DFT results

Calculations on the N_{O}-V_{Y} complex in cubic O3Y2 (charge -1, spin 1/2, on the Y site with 6 O at a mean 2.28 Å, about C1 symmetry, nucleus: Y with 6 O at 2.24 to 2.33 Å, 5.0 Å from the atom with the most spin) with HSE06 (remark: this charge is never the stable one; the isotropic part lacks core polarization) yield a ⁸⁹Y isotropic hyperfine coupling constant of -1.91 MHz and an anisotropic ⁸⁹Y hyperfine parameter b (A∥ = a + 2b) of -0.20 MHz.